DFT results

| compound | space group | case | method | remark | result |
|---|---|---|---|---|---|
| sinoite (N2OSi2) | - | H-B pair (H_i–B_Si), charge 0, C1 symmetry, local vibrational mode: the 2nd highest of 2, in a phonon gap | RPBE at r2SCAN's lattice | its lab check passed, but had no case like this | ω_harm 840 1/cm |
| solid Ru(C14H24OSi2)(CO)3 (C14H24OSi2 has SMILES C[Si](C)(C)C1=C2CCCC2=C([Si](C)(C)C)C1=O) | - | crystalline molecular solid of P212121 symmetry, 4 formula units per primitive unit cell | r2SCAN+rVV10//rev-vdW-DF2 | the same calculation in rev-vdW-DF2 missed its lab check on differences between like compounds | magnitude of the static lattice energy (vibrations neglected) 124.9 kJ mol⁻¹; Δ_subH at 298 K (approximated by static Δ_subE − 2RT) 120.0 kJ mol⁻¹ |
| clean W(110) | - | W atom (in F5W; bonded to 5 F, and to 2 W of the surface) of the adsorbed product of the step WF6 → WF5* + F*, surface coverage 0.88 nm⁻² | RPBE ΔSCF on r2SCAN+rVV10 geometries | not checked against measurements; the product may have lower forms; less sure for a transition metal in a compound | W 4f7/2 BE shift from W with 6 bonded F neighbors in WF6 vapor (WF of the adsorbate-free surface added) -7.77 eV |
| gas-phase dissociative electron attachment e⁻ + SiMe(OEt)3 → SiMe(OEt)2 + OEt⁻ | - | - | B2GP-PLYP-D3(BJ)//ωB97X-D3(BJ) | not checked against measurements | thermochemical onset at 0 K 3.61 eV |
| α-Al2O3 | R-3c | C on O's site next to N on O's site, charge +2, spin 1/2, about C1 symmetry, nucleus: O with 1 C at 1.49 Å and 3 Al at 1.87 to 2.09 Å, 1.49 Å from the atom with the most spin | r2SCAN on HSE06 geometries | - | e²qQ/h for ¹⁷O -7.60 MHz; net spin within the atom's Voronoi cell 0.053 electrons |
| free-standing (100) slab of tetragonal (P42/nmc) HfO2 with 8 cation layers | - | orientation given for a 3.6 × 3.6 × 5.2 Å bulk cell, each surface carrying 5 adsorbed H2O per 37 Å² | r2SCAN+rVV10 | not checked against measurements; it may have no barrier to the lower form; only metastable | average bond length d_avg in cation layer 1 from the surface (mean of both sides of the slab) 2.126 Å; average bond length d_avg in cation layer 2 from the surface (mean of both sides of the slab) 2.153 Å; average bond length d_avg in cation layer 3 from the surface (mean of both sides of the slab) 2.158 Å; average bond length d_avg in cation layer 4 from the surface (mean of both sides of the slab) 2.147 Å |
| free-standing ZrO2 slab (parent phase: monoclinic P21/c, orientation: (111), cation layers: 8) | - | in-plane lattice constants optimized, areas taken before relaxation, unpassivated | one-shot HSE06 on r2SCAN+rVV10 orbitals and geometries | this method missed its lab check; the k-mesh can miss a band edge | ionisation potential from the bulk valence band maximum averaged over the two faces 7.95 eV |
| α-cristobalite SiO2(101) with 4.9 single silanols per nm² | - | N atom (in C6H20InN3; bonded to 2 C and In; accepting an H bond from O) of reacted In(NMe2)3 (turned into C6H20InN3 (with H2 from the slab, on O)), coverage 0.61 per nm² | PBEsol ΔSCF on r2SCAN+rVV10 geometries | not checked against measurements; other products may be lower | core-level N 1s binding-energy shift (relative to N bonded to 2 C and In in gaseous In(NMe2)3) 0.83 eV |